[optB88-vdW] TaCl4 in C2/m, neutral Cl vacancy defect (v_Cl) (site 2 of 3), 40-atom cell (remark: doubtful: the moment doesn't fit the electron count, so bands are partly filled on this k-mesh): total magnetization of the cell = 0.840 μ_B, largest on-site spin moment = 0.116 μ_B
[r²SCAN] NpBaP2O8 in C2/c, neutral O vacancy defect (v_O) (site 4 of 4), 48-atom cell: total magnetization of the cell = 12 μ_B, largest on-site spin moment = 3.066 μ_B
[r²SCAN] InN in F-43m, Cl substituting for N, 1 in 16 (remark: doubtful: the moment doesn't fit the electron count, so bands are partly filled on this k-mesh): total magnetization of the cell = 0.559 μ_B, largest on-site spin moment = 0.021 μ_B
[optPBE-vdW] Fe2HfBa3O9 in P-3m1, neutral Fe vacancy defect (v_Fe), 30-atom cell: total magnetization of the cell = 9.999 μ_B, largest on-site spin moment = 2.283 μ_B